{"compound": "Na2Pb3Br8", "space_group": "R-3m", "method": "r2SCAN+rVV10", "bulk modulus [GPa]": 17}
{"compound": "ordered SrTe0.5S0.5", "space_group": "R-3m, #166", "system": "(10-14) facet", "method": "r2SCAN+rVV10", "ionization energy [eV]": 4.4}
{"compound": "PbIn2S4", "space_group": "Pnma, #62", "method": "r2SCAN", "net magnetic moment [μB/atom]": 0.0}
{"compound": "La7Ti8RuSb8O48", "space_group": "P312, #149", "system": "(10-10) facet", "method": "r2SCAN", "remark": "may be polar", "surface energy [J/m2]": 1.2}
{"compound": "thallium metaphosphate", "space_group": "P-421c, #114", "method": "r2SCAN", "electronic permittivity by r2SCAN": 3.30}
{"compound": "RaGe4O9", "space_group": "P321, #150", "system": "neutral missing O atom", "method": "r2SCAN", "change of the net moment by a vacancy [μB]": 0.00}
{"compound": "CaMg2Bi2", "space_group": "P-3m1, #164", "measured": "density = 5.8 g/cm³ (Al2CaSi2 type, direct density measurement)", "method": "r2SCAN+rVV10", "density [g/cm³]": 5.66, "cohesive energy [eV/atom]": 2.89}
{"compound": "CsNaSn", "space_group": "P-3m1, #164", "method": "r2SCAN+rVV10", "volume [Å³/atom]": 53}